Simulation summary

O3-lithium cobalt oxide, at p = 5 GPa by PBE (remark: doubtful) -> directional harmonic mean hole mass ⟨1/m_h*⟩⁻¹ 3.705 m₀
Ba2 O6 Ru1 Ta1 in Fm-3m by r2SCAN -> calculated electronic band gap 0.00 eV
rhombohedral yttrium oxyfluoride in R-3m by PBEsol -> lattice parameter along the a axis 3.774 Å, c 18.81 Å, volumetric mass density 5.322 g/cm³, mean nearest-neighbour (NN) spacing 2.304 Å [experiment: a = 3.82, c = 18.97 Å, density 5.23 g/cm³ (rhombohedral, powder, X-ray density, X-ray diffraction)]
cubic zirconium monoboride by PBEsol -> electrical resistivity at 300 K 9.9 μΩ-cm [experiment: resistivity 30 μΩ cm (fcc)]